First-principles data

| Compound | Symmetry | Case | Method | Remark | Result | measured |
|---|---|---|---|---|---|---|
| ordered Hf0.5Ti0.5O2 | I41md, no. 109 | +3.6% strain along [001], no Poisson relaxation | DFT-r2SCAN | - | computed bandgap energy 2.6 eV | Hf0.5Ti0.5O2 (orthorhombic, Pbcn): optical gap 3.42 eV (film, annealed, indirect allowed transition, XPS Hf:Ti 0.38:0.62, optical absorption) |
| NbV2B6 | P6/mmm, no. 191 | - | WC | - | E_f -0.7 eV per atom | - |
| Zr6CuSn | Pm-3, no. 200 | - | DFT-r2SCAN | - | V/N 21 Å³/atom | - |
| ordered Ga0.5Al0.5P | P-4m2, no. 115 | under biaxial strain of +1% in the (001) plane, other dimensions fixed | DFT-PBEsol | - | E_strained − E_unstrained 2.246 meV per atom; average in-plane stress (tensile positive) 1.860 GPa | - |
| ordered Cd0.25Hg0.75SnS | Cm, no. 8 | - | DFT-PBEsol | - | mean interatomic distance between mercury and its 6 nearest neighbouring atoms 3.040 Å; mean interatomic distance between cadmium and its 6 nearest neighbouring atoms 3.021 Å | - |
| Ca3Mg2Cu2As4 | P-3m1, no. 164 | cell parameters taken from Sr3Mg2Cu2As4 | LDA+SOC | without LO-TO splitting | highest phonon wavenumber at q = 0 (without LO–TO splitting) 284 1/cm | - |
| Zr3Ti3Sn2P | P-62m | - | BEEF-vdW | - | DOS within ~0.2 eV of E_F 0.435 states/eV per atom | - |
| LaAgMgIn4 | P4/mmm, no. 123 | - | PET-OMAD-S (machine-learned potential) | - | V/N 25 Å³/atom | - |
| InGa3BBi5 | R3m, no. 160 | cell parameters taken from InGa3BSb5 | DFT-r2SCAN | - | average nearest-neighbor distance 2.576 Å; mean distance between the Bi site and its first-shell neighbors 2.632 Å | - |
| TiTeHI | R3m, no. 160 | cell parameters taken from TiSeHI | PBE0 | - | computed bandgap energy 2.0 eV | - |
| LaTiIr2Ga | I-4m2, no. 119 | - | HISS | - | DOS within ~0.2 eV of E_F 0.461 states/eV per atom | - |
| CsRb7Te4 | Pm | - | r²SCAN+D3(BJ) | doubtful: it includes the strain energy of another functional's geometry | E_f -1.2 eV per atom | - |